Computed values

optB88-vdW gives ZrSSe (P-6m2, No. 187) (lattice parameters set to WSSe values) a density of states within about 0.2 eV of the Fermi energy of 0.495 states/eV per atom.
HSE predicts that SnGeO4 (Cmmm) has a calculated band gap of 2.88 eV.
MACE-MPA-0 (machine-learned potential) gives CdHfSb2 (P3m1, No. 156) an E_form of -0.01 eV per atom.
GGA-PBE gives LiMg6FeO8 (P4/mmm, No. 123) a volumetric mass density of 3.697 g/cm^3, a ⟨dNN⟩ of 2.037 Å, a length of lattice vector a of 4.237 Å, a length of lattice vector c of 8.424 Å and a ⟨d⟩ from the Fe site to its 6 NNs of 2.048 Å.
MACE-MPA-0 (machine-learned potential) predicts that Ta3NbRu4 (Pmmm, No. 47) has a bulk elastic modulus of 211 GPa.
PET-OMAD-S (machine-learned potential) gives CaHfO2F2 (R3m, No. 160) (under uniaxial strain of -2.4% in the [11-20] direction, other dimensions fixed) a strain energy Es of 5.205 meV/atom and a uniaxial stress σ (positive in tension) of -5.987 GPa.
GGA-PBE gives In2GaP2As (P3m1, No. 156) an average volume per atom of 25.6 Å3/atom.
PBE+D3 gives SnSe2 (tin(IV) selenide) (P6_3/mmc, No. 194) (remark: doubtful: it includes the strain energy of another functional's geometry) an E_form of -0.15 eV per atom. In experiments on SnSe2 (P-3m1), the formation enthalpy is -124.7 kJ/mol (298 K).
r²SCAN gives Ru5Pt3 (P-6m2) (+2.4% biaxial strain in the (0001) plane) a calculated band gap of 0.00 eV.
PET-OMat-S (machine-learned potential) predicts that Ni4SiGe3 (Pmn2_1, No. 31) (+3% uniaxial strain parallel to [001]) has a strain energy Es of 3.458 meV/atom and a uniaxial stress σ (positive in tension) of 2.787 GPa.
PET-MAD-S 1.6 (machine-learned potential) predicts that PdCo3GeSi3 (R3, No. 146) has an average volume per atom of 11.8 Å3/atom.
GGA-PBEsol predicts that MgGaTe2I (P2/m, No. 10) (remark: doubtful) has a density of states within about 0.2 eV of the Fermi energy of 0.157 states/eV per atom.
LDA predicts that Pb3S2Se (P31m, No. 157) (remark: doubtful: it includes the strain energy of another functional's geometry) has an E_form of -0.40 eV per atom.
SevenNet-l3i5+D3(BJ) (machine-learned potential) gives BaSrTi2O6 (BST50) (Amm2, No. 38) (under biaxial strain of +1.2% in the (001) plane) a strain energy Es of 3.585 meV/atom and a mean biaxial stress (tension positive) of 3.741 GPa.
GGA-PBEsol predicts that CoNi2 (Fm-3m) has an average volume per atom of 12.4 Å3/atom.
HSEsol gives BaSrTiPbO6 (Pmm2, No. 25) ((001) in-plane biaxial strain of +2.4%, no out-of-plane cell relaxation) a calculated minimum direct band gap of 2.636 eV.